According to HSE06, tetragonal NaMgSb (space group P4/nmm, No. 129) (on the lattice of NaMgBi) has a calculated minimum direct band gap of 1.714 eV.
According to vdW-DF-C09, NaYSi2O6 (space group P4/mmm) (at 4 GPa) has a calculated minimum direct band gap of 5.192 eV.